DFT results

| crystal | symmetry | case | functional | remark | result |
|---|---|---|---|---|---|
| trigonal HfLiCsF₆ | #149 | - | DFT (r2SCAN) | - | V/N 18.5 Å³ per atom |
| cubic InSc₃N₄ | #221 | external pressure of 2.5 GPa | optB86b-vdW | - | V/N 11.6 Å³ per atom |
| trigonal SnK₂STe₂ | #156 | - | SG4 | - | density of states within about 0.2 eV of the Fermi energy 0.629 states/eV per atom |
| orthorhombic Mg₅Hf | #65 | - | DFT-LDA | doubtful: it includes the strain energy of another functional's geometry | formation energy from the elements 0.12 eV per atom |